ωB97M-V//r2SCAN+rVV10 gives O3 adsorption on GaAs(110) bearing Ga–OH and As–H terminations, one per top atom (coverage 0.74 × 10¹⁴ cm⁻², molecular state) (remark: not checked against measurements; the surface is metastable, as it has a lower form; at best metastable, as a reacted form is lower in r2SCAN+rVV10; a bond of the surface opens) an adsorption energy (negative if bound) of -2.03 eV.
LAK with a full core hole on r2SCAN geometries predicts that an O atom (neighbours Zn at 1.95 Å (which has 4 O), In at 2.02 Å (5 O), In at 2.04 Å (4 O); 2.39 Å from the defect) at an O vacancy (charge +2; the missing O was bonded to 3 In and 1 Zn; nearest metals In at 2.3 Å, Zn at 2.5 Å, In at 2.7 Å, In at 3.2 Å and In at 3.3 Å) in amorphous ternary oxide containing indium and zinc in a mole ratio of 1 to 2 (1 eV broadening applied, energy calibrant: measured ZnO peak) (remark: not checked against measurements; a learned potential made the glass) has an O K-edge XAS peak cross-section (1st of 2 peaks) of 0.77 Mb and a cross section at the 2nd of 2 maxima in the O K-edge NEXAFS of 0.88 Mb.
PBEsol on HSE06 geometries gives Ca on Zr's site next to interstitial H in monoclinic ZrO2 (P21/c) (charge 0, spin 1/2, about C1 symmetry, nucleus: Zr with 7 O at 2.05 to 2.32 Å, 2.14 Å from the atom with the most spin) (remark: this charge is never the stable one; the isotropic part lacks core polarization) a Zr-91 spin-dipolar hyperfine constant A_dip (A∥ = A_iso + 2A_dip) of 0.29 MHz.
HSE06 on r2SCAN geometries gives an O atom (bonded to 2 In and 1 Ga; 3.33 Å from the defect) at interstitial H (charge -1; as H on metal; nearest metals Zn at 1.6 Å, In at 1.9 Å, Ga at 2.8 Å, In at 2.9 Å and Ga at 3.0 Å) in amorphous mixed oxide of indium, gallium and zinc in the atomic proportions 4:1:1 (remark: such values missed their lab check; a learned potential made the glass; usually not the lowest form at this charge; includes a lasting rearrangement of the glass) a nuclear quadrupole coupling constant C_Q of ¹⁷O of 2.43 MHz.
PBEsol on HSE06 geometries predicts that the P_{Si}–B_{Si} pair in zircon-type HfSiO4 (charge +1, spin 1/2, about Cs symmetry, nucleus: P with 4 O at 1.54 Å, part of the defect, 5.03 Å from the atom with the most spin) (remark: the isotropic part lacks core polarization; in a test radical the isotropic part was over 25% off the all-electron value) has a ³¹P Fermi contact hyperfine constant of -0.42 MHz and a ³¹P anisotropic hyperfine coupling constant b (A∥ = a + 2b) of 0.25 MHz.
PBEsol on HSE06 geometries predicts that B on Ga's site next to P on N's site in wurtzite GaN (P63mc) (charge +1, spin 1/2, about Cs symmetry, nucleus: Ga with 4 N at 1.93 to 2.00 Å, 4.37 Å from the atom with the most spin, mean of 2 alike) (remark: this charge is never the stable one) has a nuclear quadrupole coupling constant (NQCC) of gallium-69 of 10.8 MHz and a ∫(ρ↑ − ρ↓) dV over the atom's Voronoi cell of 0.003 electrons.
optB86b-vdW predicts that monolayer GaS on a polar monolayer of CuGaP2Se6 (√3×√3 on 1×1 cells, rotated by 30°, the polar layer strained to fit, the polar layer's dipole towards GaS, which lies on its side with the Cu) (remark: not checked against measurements; the polarity is only the starting one, as the polar layer doesn't keep both) has a valence band discontinuity (E_v of GaS minus E_v of the polar layer) of -1.147 eV and an E_VBM(GaS) − E_vac(below the polar layer) of -6.228 eV.
r2SCAN+rVV10 predicts that indium-doped tetragonal HfO2 (space group P42/nmc) with In on 6.25% of its cation sites and compensating vacancies on 1.56% of its O sites (film constrained in plane to the (111) net of the polar phase, biaxially strained by +2%, own lowest-energy orientation, alloy modeled by one Hf30In2O63 SQS) (remark: the tetragonal cell is distorted, and is tetragonal only on average) has an average bond length of Hf of 2.132 Å.
DFT (r2SCAN) gives an H atom (neighbours Ga at 1.66 Å (which has 4 O), In at 2.10 Å (6 O); nearest O at 2.53 and 2.60 Å) at an O vacancy holding one H (charge 0; as H on metal; the missing O was bonded to 2 In and 2 Ga; nearest metals Ga at 1.7 Å, Ga at 2.3 Å, In at 2.4 Å, In at 2.6 Å and Ga at 3.6 Å) in amorphous ternary oxide containing indium and gallium in a mole ratio of 1 to 2 (remark: a learned potential made the glass; it may ionize in a larger cell; this form is never the stable one in HSE06) a site-projected s spin magnetisation (PAW sphere) of 0.002 electrons.
r2SCAN on r2SCAN+rVV10 geometries predicts that Sb-doped 2H-MoTe2 (P63/mmc, 6.25% of Te sites substituted, 1.6×10²¹ cm⁻³) (layered bulk, periodic dopants (q = 0), undoped r2SCAN+rVV10 cell, w/o SOC) (remark: not checked against measurements; its carriers are neither clearly free nor bound) has a ΔE_CBM (doped minus undoped, host cores aligned) of 0.060 eV, a Bloch spectral weight of the CB edge of 94 % and an antimony character of the conduction band edge of 1.0 %.
hybrid DFT (HSE06) gives Ca on Ga's site next to interstitial Li in beta-Ga2O3 (C2/m) (charge +1, spin 1/2, on the Ga site with 6 O at a mean 2.00 Å, about C1 symmetry, nucleus: O with 3 Ga at 1.86 to 1.95 Å, 2.77 Å from the atom with the most spin) a ¹⁷O isotropic hyperfine coupling constant of -7.37 MHz, an anisotropic ¹⁷O hyperfine coupling constant b (A∥ = a + 2b) of -7.01 MHz, a quadrupolar coupling constant χ of oxygen-17 of 6.77 MHz, a quadrupolar asymmetry parameter η_Q of 0.13, a ∫(ρ↑ − ρ↓) dV over the atom's Voronoi cell of 0.037 electrons and a l = 0 projected spin population in the atom's PAW sphere of 0.001 electrons.
ωB97M-V/SMD//B3LYP-D4 with no outer waters gives the aqueous-phase ligand exchange [Au(C3H3O4)(OH)(H2O)2]⁺ + C3H2O4²⁻ → [Au(C3H2O4)2]⁻ + 3 H2O (ligand, in any protonation state: malonate) (remark: this method missed its lab check; the method's mean absolute error on like measurements is 9.3 log units) a log K for binding at 25 °C of 28.2 and a standard reaction Gibbs energy at 25 °C of -160.8 kJ/mol.
LAK on r2SCAN geometries predicts that a Ga atom (bonded to 4 O; 2.38 Å from the defect) at interstitial H (charge +1; as a hydroxyl; nearest metals Zn at 2.3 Å, Ga at 2.4 Å, Zn at 2.5 Å, Ga at 2.7 Å and Ga at 3.2 Å) in amorphous ternary oxide containing gallium and zinc in a mole ratio of 2 to 1 (remark: such values missed their lab check; a learned potential made the glass; includes a lasting rearrangement of the glass) has a C_Q (e²qQ/h) of ⁷¹Ga of 12.7 MHz.
DD-PBE0 on HSE06 geometries predicts that N on O's site next to Si on Hf's site in HfZrO4 (Pc) (polar orthorhombic phase, Hf and Zr in alternate (001) planes, charge +2, spin 1/2, on the O site with 2 Hf and 2 Zr at a mean 2.19 Å, about C1 symmetry, nucleus: Si with 3 O at 1.64 to 1.66 Å and 1 N at 1.81 Å, part of the defect, 1.81 Å from the atom with the most spin) has a ∫(ρ↑ − ρ↓) dV over the atom's Voronoi cell of -0.001 electrons.
transition-state theory with Eckart tunneling on PW6B95-D3(BJ)//ωB97X-D3(BJ) predicts that the gas-phase protolysis SiCl4 + CH3CH2OH → SiCl3OCH2CH3 + HCl (remark: the same calculation in ωB97M-V missed its lab check on rates; part of the path wasn't followed, so the barrier may be higher) has a log₁₀[k_∞(100 °C)/(cm³ molec⁻¹ s⁻¹)] of -23.3, a log₁₀[k_∞(200 °C)/(cm³ molec⁻¹ s⁻¹)] of -21.5, a log₁₀[k_∞(300 °C)/(cm³ molec⁻¹ s⁻¹)] of -20.3 and a log₁₀[k_∞(400 °C)/(cm³ molec⁻¹ s⁻¹)] of -19.4.
DFT (r2SCAN) predicts that the Zr_{Al}–C_{N} pair in AlN (charge-state-specific ground-state geometry) (remark: one charge would lose its carrier to a band; not checked against measurements) has a (0/1-) acceptor level above the valence band of 4.91 eV, a pressure coefficient of the (0/-1) transition level relative to the valence band maximum of 10 meV/GPa and a pressure coefficient of E_C − ε(0/-1) of 33 meV/GPa.
ωB97M-V/C-PCM//B3LYP-D4 gives Si–N hydrolysis at SiF2-NH in cyclic SiF2NH(SiH2NH)3 (silicon nitride cluster model, aq, H3PO4-assisted) (extra explicit waters: 3, etchant: 1 M, mechanism: associative) (remark: this method missed its lab check; in ωB97M-V/SMD it lies below a neighboring minimum, so is no barrier from that side) a Gibbs energy at 25 °C of transition state 5 (2 hydrogen transfers) with respect to the infinitely separated reactants of -10.2 kJ/mol and a Gibbs energy of the sixth transition state relative to the separated reactants (3 H transfers, 25 °C) of 20.0 kJ/mol.
r2SCAN ΔSCF on r2SCAN+rVV10 geometries predicts that a Mo atom (bonded to 5 Cl, and to O of the surface) of intact adsorbed MoCl5 on trimethylsilylated α-cristobalite SiO2(101) (2.4 OSiMe3/nm², 2.4 OH/nm²) (surface concentration Γ = 0.61 nm⁻²) (remark: not checked against measurements; one of several forms of this termination; about the mean of a spin-split line; functionals disagree widely; less sure for a transition metal in a compound) has an initial-state part of the Mo 3d5/2 shift (relative to Mo bonded to 6 C in gaseous hexacarbonylmolybdenum) of 3.60 eV.
r2SCAN+rVV10//rev-vdW-DF2 gives the reaction CH3C(CH3)N* → CH3C(CH2)N* + H* on Al/Cu-terminated θ-CuAl2(101) (remark: not checked against measurements) a reaction energy for separately adsorbed reactants and products of 0.21 eV.
G0W0@ωB97X-D3(BJ)//ωB97X-D3(BJ) gives gaseous SnFBr (name: bromofluorotin) (remark: not checked against measurements) an IE of occupied level 2, numbered from the top with degenerate levels merged of 10.9 eV, an IE of occupied level 3, numbered from the top with degenerate levels merged of 11.0 eV, an IE of occupied level 4, numbered from the top with degenerate levels merged of 13.4 eV, an IE of occupied level 5, numbered from the top with degenerate levels merged of 14.0 eV, an IE of occupied level 6, numbered from the top with degenerate levels merged of 16.6 eV and an IE of occupied level 7, numbered from the top with degenerate levels merged of 23.8 eV.
rev-vdW-DF2//r2SCAN+rVV10 predicts that the reaction O-H* + O-SiH(NMe2)2* → (O)2SiH(NMe2)* + HNMe2 (later ligand exchange; following O-H* + SiH(NMe2)3 → O-SiH(NMe2)2* + HNMe2; the grafted Si is bonded to one O of the surface) on (-111) surface of monoclinic HfO2, hydroxylated with 2.3 terminal and 2.3 bridging OH per nm² (cell area 1.31 nm²) (remark: not checked against measurements; other bonds change too) has an E(separated products) − E(initial state) of 0.63 eV.
HSE06-D3(BJ)//r2SCAN+rVV10 gives the etch reaction ScF3(s) + 2 NMe3(g) → ScF3(NMe3)2(g) of solid ScF3 (Pm-3m) (remark: only r2SCAN+rVV10 has a lab check's verdict) a ΔE_overall per atom removed of 0.91 eV.
PBEsol on HSE06 geometries gives the N_{O}–N_{O} pair in bixbyite In2O3 (Ia-3, No. 206) (Q = +2, S = 1, ~C2) a total net spin on indium atoms of 0.19 electrons, a total net spin on nitrogen atoms of 1.54 electrons and a total net spin on oxygen atoms of 0.27 electrons.
PBEsol ΔSCF on HSE06 geometries predicts that an N atom (bonded to 3 Si at 1.71 to 1.76 Å; 3.9 Å from the defect's centre; 4.3 Å into the amorphous Si3N4 from the interface) at an N vacancy (charge +1; 3.6 Å into the amorphous Si3N4 from the interface) in a stack of Si3N4 on Si(111) (remark: atoms' shifts narrowly missed their lab check; one small model of the interface; atoms move off their sites) has a N 1s BE shift vs. the same atom without the defect of 0.81 eV, a ΔE_B^initial(N 1s) vs. the same atom without the defect of 0.57 eV and a final-state contribution to the N 1s core-level shift relative to the same atom without the defect of 0.24 eV.
RPBE//rev-vdW-DF2 gives the surface reaction H2O2_ads → OOH_ads + H_ads on Rh(111) with 3.0 × 10¹⁴ cm⁻² of preadsorbed PF3 (supercell area of 1.01 nm²) (remark: any barrier to entering the layer is left out; only an estimate, as no saddle converged; further bonds break past the saddle) a transition-state energy relative to the gas-phase reactant of 0.68 eV.
LAK on r2SCAN geometries predicts that a Ga atom (bonded to 5 O; 3.65 Å from the defect) at an O vacancy with one H 2.5 Å away (charge -1; as H on metal; the missing O was bonded to 2 In and 2 Zn; the metals nearest to the vacant site are In at 1.7 Å, Zn at 1.8 Å, In at 2.1 Å, Zn at 2.3 Å and Ga at 3.4 Å) in low-density non-crystalline InGaZnO4 (mass density 5.24 g/cm³) (remark: such values missed their lab check; a learned potential made the glass; it may ionize in a larger cell; metals trap two of the electrons, and in HSE06 such forms are almost never as stable as charge +1) has a C_Q (e²qQ/h) of ⁷¹Ga of 20.5 MHz.
RPBE//rev-vdW-DF2 predicts that the reaction Al(Cp)* → Al* + (Cp)* on Al/Cu-terminated η2-CuAl(001) (axes b < c < a) (remark: this method puts whole depositions too far uphill) has a reaction energy for separately adsorbed reactants and products of -0.02 eV.
DFT (r2SCAN) gives an O atom (bonded to 2 In and 2 Zn; 3.97 Å from the defect) at an O vacancy holding one H (charge -1; as H on metal; the missing O was bonded to 2 Ga and 2 Zn; nearest metals Zn at 1.8 Å, Zn at 2.2 Å, Ga at 2.7 Å, Ga at 3.1 Å and Ga at 3.4 Å) in amorphous mixed oxide of indium, gallium and zinc in the atomic proportions 1:3:6 (remark: such values missed their lab check; a learned potential made the glass; it may ionize in a larger cell; metals trap two of the electrons, and in HSE06 such forms are almost never as stable as charge +1) a nuclear quadrupole coupling constant C_Q of ¹⁷O of 2.37 MHz and a η_Q of 0.46.
G0W0@ωB97X-D3(BJ)//ωB97X-D3(BJ) gives gaseous MoH2F4 (name: tetrafluorodihydridomolybdenum) (remark: not checked against measurements) an IE of occupied level 13, numbered from the top with degenerate levels merged of 36.9 eV.
ωB97M-V//ωB97X-D3(BJ) predicts that the gas-phase ligand exchange MoCl5 + Al(N(CH3)2)3 → Mo(N(CH3)2)Cl4 + Al(N(CH3)2)2Cl has a κ_Eckart (highest TS, 100 °C) of 1, a κ_Eckart (highest TS, 200 °C) of 1, a κ_Eckart (highest TS, 300 °C) of 1 and a κ_Eckart (highest TS, 400 °C) of 1.
rev-vdW-DF2//r2SCAN+rVV10 predicts that the etch step (*C)2(*CH)CH + CF3(g) → (*C)2(*CH)C• + CHF3(g) (CF3• taking H) on diamond(100)-(2×1), with one H on each dimer atom (1.01 nm² cell) (remark: r2SCAN+rVV10 missed its lab check on barriers; semilocal DFT tends to lower or remove radicals' barriers) has an activation energy from the adsorbed state of 0.17 eV, a saddle-point energy relative to the separated-reactant asymptote of 0.00 eV, a reverse barrier from the adsorbed products of 0.34 eV and an overall barrier height (greatest energy of any state above any preceding one, desorption steps included) of 0.29 eV.
r2SCAN with HSE06 band edges gives Zr on Al's site in InAl3P4 (P-43m) (an ordered alloy, in the growth that favours it most, with chemical potentials relative to the elements of -2.37 eV for Zr and -0.74 eV for Al) (remark: not checked against measurements) a formation energy at the VBM for charge state +1 of 0.89 eV, a formation energy at the VBM for charge state -1 of 5.07 eV and a defect formation energy with E_F halfway between the VBM and CBM of 2.09 eV.